Formula  Space group  Method  ⟨ε_2^inter⟩ (λ = 800–2500 nm)  Mean absorption cross section per unit volume of a small sphere in water at wavelengths from 700 to 1350 nm [μm² per μm³]  Mean absorption cross section per unit volume of a small sphere in water at wavelengths from 400 to 700 nm [μm² per μm³]
Pd6Pt9P2  R-3  DFT-r2SCAN  56.0  3.5  14.8